Calculated properties

When Zn2CdMgTe4 (I-4, no. 82) is calculated with r2SCAN, the shear modulus of elasticity is 18 GPa and the Young's modulus of elasticity is 48 GPa.

When CdMg4S5 (R3m, no. 160) is calculated with r2SCAN, the r2SCAN high-frequency relative permittivity is 4.06.

When Si2TeSe2 (Cc) is calculated with r²SCAN+rVV10, the density is 3.44 g/cc, the energy relative to competing phases is 280 meV per atom and the cohesive energy (E_coh) is 3.56 eV/atom.

We ran r²SCAN+rVV10 on V5Rb3O14 (P31m, no. 157) and found that its density is 3.65 g/cc, its energy relative to competing phases is -10 meV per atom and its cohesive energy (E_coh) is 5.63 eV/atom.

When β-vanadyl sulfate is calculated with r²SCAN+U, with HSE06's ε∞, the ε(0) is 7.5.

When Cu3VTe4 (P-43m) is calculated with HSE06, the average volume per atom is 26.7 A^3/atom.

We ran r2SCAN on Ti2Zn3Al3 (Pmmm) and found that its formation energy from the elements is -0.40 eV/atom.

When TaLi8O6 (P-1, no. 2) is calculated with r2SCAN, the min. optical phonon freq. (Γ point) is 185 cm⁻¹.

When AlCu2BS4 (I-4, no. 82) is calculated with AMSET without the carriers' screening of phonons (r²SCAN's bands fitted to HSE06's, with spin-orbit coupling), the relative contribution of polar optical phonons to electron scattering in the pure crystal at 900 K is 94 %, the best-to-worst-axis S²σ ratio at 900 K from AMSET, at the electron concentration that maximizes the best-axis S²σ is 1.7, the (S²σ)_max along the best-performing axis (n-type, T = 900 K, AMSET) is 32.6 μW/(cm K²), the σ (AMSET, ne = 10¹⁹ cm⁻³, T = 900 K) is 47 S/cm and the electron drift mobility μ computed using AMSET at a carrier density of 10¹⁹ cm⁻³ and 900 K is 29 cm² V⁻¹ s⁻¹.

When Sr3As4 (Fdd2, no. 43) is calculated with r²SCAN+rVV10, the density is 4.72 g/cc, the energy relative to competing phases is -11 meV per atom and the cohesive energy (E_coh) is 3.75 eV/atom.

We ran r²SCAN+rVV10 on Ca4GaSn3 (Pmm2) and found that its density is 4.20 g/cc, its energy relative to competing phases is 10 meV per atom, its cohesive energy (E_coh) is 3.52 eV/atom and its DOS at the Fermi level is 0.25 per eV per atom.

When Hf2Se (dihafnium selenide) (P6_3/mmc, no. 194) is calculated with r2SCAN, the net magnetization is 0.00 μB per atom.